Calculated properties

r2SCAN run on NiMnCr₄Se₈ in F4̄3m (remark: doubtful: the run may have ended in a false, metastable or unconverged electronic or spin state; without LO-TO splitting) finished: highest Γ-point phonon frequency = 297 cm⁻¹
r2SCAN run on Li₂CdSiSe₂Te₂ in C2 finished: cell volume per atom = 27.0 Å³ per atom
PET-MAD-S 1.6 (machine-learned potential) run on Pb₄SSe₂Te in P4/mmm, +0.5% biaxial strain in the (001) plane finished: energy difference ΔE with respect to the unstrained lattice = 0.556 meV atom⁻¹, average in-plane stress (σxx + σyy)/2 (tensile > 0) = 0.579 GPa
r2SCAN run on TaTiGe in P-62m (remark: doubtful: the average over energy may be far from the value at the Fermi level itself, and can even change the other way) finished: D(E) averaged from about 0.2 eV below to about 0.2 eV above EF = 0.706 states/eV per atom